Q: What does r²SCAN shifted to the HSE06 gap give for Rb₂Sn(OH)₆ (R3̄, no. 148)?
A: The ordinary index n_o at 589 nm (E ⊥ c) is 1.61 and the RI at 589 nm (along c) is 1.62.

Q: What does r2SCAN give for Sr2Sn3 (Immm)?
A: The maximum ρλ over the transport axes is 128 ×10⁻¹⁶ Ω m².

Task: estimate the r2SCAN result for GdYbAgS3 (C2/m).
Answer: formation energy per atom -1.8 eV atom⁻¹

Task: estimate the r2SCAN result for Li₂Mg₃NpS₆ (C2/m, no. 12).
Answer: density of states effective mass for electrons 9.9 mₑ, conduction-band effective DOS at 300 K 7.8e+20 cm^-3, energy offset of the next same-spin conduction band 0.00 eV, hole effective mass 6.7 mₑ, m*_DOS,h 6.3 mₑ and effective density of states in the valence band at 300 K 3.9e+20 cm^-3